First-principles data

Hg₃CaSr₂ in P3̄m1
functional: r2SCAN
remark: doubtful: it includes the strain energy of another functional's geometry
excess enthalpy over a mechanical mixture of Pm3̄m SrHg and Pm3̄m CaHg: 11.60 meV atom⁻¹